First-principles data

## hydroxyl-covered monoclinic HfO2(-111) with OH densities of 2.3 nm⁻² (terminal) and 2.3 nm⁻² (bridging), O atom (bonded to H and C; donating an H bond to O) of intact adsorbed EtCOOH, surface concentration Γ = 0.76 nm⁻²
HSE06 ΔSCF on r2SCAN+rVV10 geometries results
remark: not checked against measurements; at best metastable, as a reacted form is lower
core-level O 1s binding-energy shift (relative to O bonded to H and C in gaseous EtCOOH): -1.83 eV

## amorphous In-Ga-Zn-O (In:Ga:Zn = 2:1:1), O atom (neighbours Zn at 1.89 Å (which has 5 O), Zn at 2.06 Å (5 O), In at 2.14 Å (5 O), In at 2.47 Å (5 O); 2.85 Å from the defect) at interstitial H (charge -1; as H on metal; nearest metals In at 1.8 Å, In at 1.9 Å, Ga at 2.8 Å, In at 3.4 Å and Ga at 3.5 Å)
HSE06 ΔSCF on r2SCAN geometries results
remark: not checked against measurements; a learned potential made the glass; usually not the lowest form at this charge; without the cell's charged background, about 0.2 eV higher per unit of positive charge
O 1s BE shift vs. mean O BE of the defect-free film: -0.93 eV

## amorphous InGaZnO4, O atom (of a hydroxyl; neighbours Zn at 1.98 Å (which has 5 O), Zn at 2.14 Å (5 O), In at 2.36 Å (6 O); H at 0.967 Å; 0.97 Å from the defect) at interstitial H (charge -1; as a hydroxyl; nearest metals Zn at 2.5 Å, Zn at 2.5 Å, Ga at 2.7 Å, In at 2.9 Å and Ga at 3.0 Å)
LAK ΔSCF on r2SCAN geometries results
remark: a learned potential made the glass; it may ionize in a larger cell; metals trap two of the electrons, and in HSE06 such forms are almost never as stable as charge +1; without the cell's charged background, about 0.2 eV higher per unit of positive charge
O 1s BE shift vs. mean O BE of the defect-free film: 1.15 eV

## non-crystalline HfO2 layer over a non-crystalline SiO2 underlayer, O atom (bonded to 1 Si at 1.64 Å and 2 Hf at 2.19 to 2.22 Å; 4.5 Å from the defect's centre; 0.9 Å into the amorphous HfO2 from the interface) at an O vacancy (charge 0; 3.1 Å into the amorphous SiO2 from the interface) in a stack
r2SCAN ΔSCF on HSE06 geometries results
remark: atoms' shifts narrowly missed their lab check; one small model of the interface
O 1s core-level shift with respect to the mean binding energy in the interior of a-HfO2 without the defect: 0.89 eV